First-principles data

AlBGa2P4 (space group P3m1) by DFT-HSE06 -> energy of formation -0.34 eV/atom
Al3Ru4Sn (space group Im-3m) by rMS-RPBEl (remark: doubtful: it includes the strain energy of another functional's geometry) -> energy of formation -0.56 eV/atom
ScAgS2 (space group P-421m) by DFT-r2SCAN -> energy of formation -1.39 eV/atom
MgYAu2Zn2 (space group P-3m1) by DFT-HSE06 -> energy of formation -0.58 eV/atom